Calculated properties

| crystal | symmetry | functional | result |
|---|---|---|---|
| Sc2FeAu | P4/mmm | r2SCAN | magnitude of the Sc spin magnetic moment with spin-orbit coupling 0.32 μ_B; magnitude of the Fe spin magnetic moment with spin-orbit coupling 2.27 μ_B; net spin moment with SOC 1.04 μB per formula unit |
| cesium plutonium chloride CsPuCl4 | P2_1/c | r2SCAN+U | magnitude of the Pu spin magnetic moment with spin-orbit coupling 4.53 μ_B; net spin moment with SOC 4.86 μB per formula unit |
| potassium mercury plutonium selenide KHgPuSe3 | Cmcm | r2SCAN+rVV10 | magnitude of the Pu spin magnetic moment with spin-orbit coupling 4.69 μ_B; net spin moment with SOC 4.86 μB per formula unit |
| CrPt6Sb | P4/mmm | r2SCAN | magnitude of the Cr spin magnetic moment with spin-orbit coupling 3.28 μ_B; net spin moment with SOC 3.73 μB per formula unit |